formula & case & functional & distance from the Na atom to its nearest neighbour, Te (charge -1) [Å] & displacement of the Na atom from the lattice site (charge -1) [Å] \\
\hline
rhombohedral germanium telluride & Na substituting for Ge & HSE06 hybrid DFT & 3.05 & 0.17 \\